Within PBEsol, NbCr3Al2C2 [P3m1] (-1% biaxial strain in the (0001) plane) is found to have an atomic volume of 11.5 Å^3/atom.

PdGeS [Pca21] (+1.5% biaxial strain in the (010) plane) was studied in HSE06, where its atomic volume equals 17.4 Å^3/atom.

the Ba-Pd compound BaPd [Pnma] was studied in SevenNet-l3i5 (machine-learned potential), where its atomic volume equals 31.1 Å^3/atom.

CsRbBrI [P4/mmm] was studied in PBEsol, where its atomic volume equals 48.5 Å^3/atom.

Within HISS, MgCd2Zn2O5 [Cm] is found to have an atomic volume of 13.2 Å^3/atom.

the Pt-Al compound Pt2Al [Pmma] (+1.5% (001) biaxial strain) was studied in MEAM (force field), where its atomic volume equals 14.7 Å^3/atom.

Within MACE-MPA-0+D3(BJ) (machine-learned potential), ordered In0.625Ga0.375Te0.5Se0.5 [P3m1] is found to have an atomic volume of 30.5 Å^3/atom.

the Y-Pt-Pb compound YPt2Pb [P63/mmc] was studied in rMS-RPBEl, where its atomic volume equals 20.9 Å^3/atom.

the Nb-Pb compound Nb8Pb [I4/mmm] was studied in HSE06, where its atomic volume equals 18.5 Å^3/atom.

Within r2SCAN, TlKIn2O2 (thallium potassium indium oxide) [Cm] (under an applied pressure of 2 GPa) is found to have an atomic volume of 21.1 Å^3/atom.

Within SevenNet-l3i5 (machine-learned potential), Sn3AsO4F3 [R3] is found to have an atomic volume of 20.2 Å^3/atom.

Within vdW-DF-C09, Mg4LaGe3 [P4/mmm] is found to have an atomic volume of 22.0 Å^3/atom.

Ge6H16O4P2 [P-1] was studied in SevenNet-l3i5+D3(BJ) (machine-learned potential), where its atomic volume equals 12.4 Å^3/atom.

CoNiPd2 [P-6m2] was studied in EAM (force field), where its atomic volume equals 13.2 Å^3/atom.

Within r2SCAN, the Ta-Rh-Ni compound TaRhNi4 [F-43m] (-2% (111) biaxial strain) is found to have an atomic volume of 11.6 Å^3/atom.

AgSnBi2Te4 (silver tin bismuth telluride) [P2/m] (under an applied pressure of 8 GPa) was studied in r2SCAN, where its atomic volume equals 27.6 Å^3/atom.